{"formula": "cubic Li₄Mg₃Bi", "sg": "Im3̄m, no. 229", "xc": "r2SCAN+rVV10", "bulk modulus [GPa]": 30}
{"formula": "monoclinic Ag₂MgSiS₄", "sg": "Pc, no. 7", "case": "(032) slab", "xc": "r2SCAN+rVV10", "remark": "perhaps lowered by a distortion", "surface energy [J/m2]": 0.54}
{"formula": "tetragonal PbLa₂S₄", "sg": "I4̄2d, no. 122", "xc": "r²SCAN", "calculated band gap [eV]": 2.44}
{"formula": "Cu2BeSiS4", "sg": "I-42m", "xc": "phonons at Γ and the response to a field (r2SCAN)", "static permittivity, as AMSET was given it": 8.6, "polar phonon's effective energy [meV]": 61}
{"formula": "tetragonal BaSr₂Ti₂O₇", "sg": "I4/mmm, no. 139", "case": "(110) slab", "xc": "r²SCAN", "surface energy [J/m2]": 1.06}
{"formula": "ZnIn2GeN4", "sg": "I-42m", "case": "(101) surface", "xc": "r²SCAN", "surface energy [J/m2]": 1.94}
{"formula": "tetragonal AgCd₂GaTe₄", "sg": "I4̄2m, no. 121", "xc": "derived from AMSET without the carriers' screening of phonons (r2SCAN's bands fitted to HSE06's, with spin-orbit coupling), and from the phonons' Boltzmann equation (r2SCAN+rVV10)", "peak figure of merit with holes at 900 K for the lattice scaled from 300 K": 1.40}
{"formula": "orthorhombic Y₂Co₃Ga₉", "sg": "Cmcm, no. 63", "xc": "r²SCAN", "bulk modulus [GPa]": 121}
{"formula": "CaSc2O4", "sg": "Cmcm", "xc": "r²SCAN", "density [g/cm³]": 3.89, "energy above competing phases [meV/atom]": 16, "cohesive energy [eV/atom]": 6.75, "expt.": "CaSc2O4 (Pnma): density 3.89 g/cm³"}
{"formula": "chalcopyrite zinc tin diarsenide", "xc": "r2SCAN, for one domain at 0 K", "size of the longitudinal piezoelectric coefficient d along c [pC/N]": 0.0}
{"formula": "orthorhombic barium monosilicide", "sg": "Cmcm, no. 63", "xc": "r2SCAN+rVV10", "plasma frequency along a [eV]": 1.32, "plasma frequency along b [eV]": 1.15, "plasma frequency along c [eV]": 2.53, "highest plasma frequency of any direction [eV]": 2.53}
{"formula": "tetragonal Hf₂TiO₆", "sg": "P4₂/mnm, no. 136", "xc": "r2SCAN+rVV10", "density [g/cm³]": 7.87, "energy above competing phases [meV/atom]": 57, "cohesive energy [eV/atom]": 7.58}
{"formula": "rhombohedral CaBi₂Te₄", "sg": "R3̄m, no. 166", "xc": "r2SCAN+rVV10", "lattice thermal conductivity along a at 300 K by the Boltzmann equation in r2SCAN [W/(m K)]": 2.74, "lattice thermal conductivity along b at 300 K by the Boltzmann equation in r2SCAN [W/(m K)]": 2.74, "lattice thermal conductivity along c at 300 K by the Boltzmann equation in r2SCAN [W/(m K)]": 0.84, "free path beyond which half of the heat is carried at 300 K by the Boltzmann equation in r2SCAN [nm]": 28.4, "mean lattice thermal conductivity with one isotope of each element at 300 K by the Boltzmann equation in r2SCAN [W/(m K)]": 2.12, "share of the heat-carrying phonons' scattering that is by four-phonon collisions at 300 K by the Boltzmann equation in r2SCAN [%]": 9.1}
{"formula": "cadmium silicon diphosphide chalcopyrite", "xc": "an optimally tuned hybrid with spin-orbit coupling", "calculated band gap [eV]": 2.10, "expt.": "band gap 2.1 eV (chalcopyrite, 77 K, pseudodirect)"}
{"formula": "monoclinic ferric niobate", "sg": "C2/m, no. 12", "xc": "PBEsol+DMFT at 600 K with no U on the anions", "photon energy at which an insulator's absorption reaches 5 per μm by DMFT [eV]": 2.9, "absorption coefficient at 633 nm by DMFT [per μm]": 0.0, "reflectance at 633 nm by DMFT [%]": 16, "gap of the paramagnet in DMFT's optics [eV]": 2.0, "solar absorptance of an insulator's 200 nm film by DMFT [%]": 12, "expt.": "FeNbO4 (phase not stated): optical gap 2.05 eV (indirect, photoelectrolysis quantum efficiency)"}
{"formula": "tetragonal Tl₂CdGeTe₄", "sg": "I4̄2m, no. 121", "case": "start: r²SCAN", "xc": "GW (G0W0 from r2SCAN)", "calculated band gap [eV]": 1.23}